First-principles data

crystal, space group, theory, result
Rb2BeTiO4, F-43m, DFT (r2SCAN), mass density 3.89 g/cc; energy relative to competing phases 48 meV per atom; energy of cohesion 5.33 eV atom⁻¹
NaAsH2, C2, DD-r2SCANH with spin-orbit coupling, energy by which the lowest direct gap exceeds the band gap with the DD-r2SCANH functional 0.21 eV